[HSE12s+SOC] orthorhombic Cu2GeSe3 [Imm2] (remark: doubtful): calculated min. direct gap = 0.287 eV; vs observed: band gap 0.8 eV (thermal gap)
[HSE06] LaHgO6I [P312]: calculated min. direct gap = 3.453 eV
[DD-PBE0] Ca4S5Se [Cm, #8], fixed Ba4SeS5 cell (remark: doubtful: a control may not isolate what it is meant to, or may not be quite as described): calculated min. direct gap = 3.179 eV
[PBEsol] cubic Na3Sb [Fm-3m, #225], (001) biaxial strain, ε = +2.25%: calculated min. direct gap = 0.428 eV; vs observed: Na3Sb (hexagonal, P63/mmc): band gap 1.1 eV (n-type photocathode)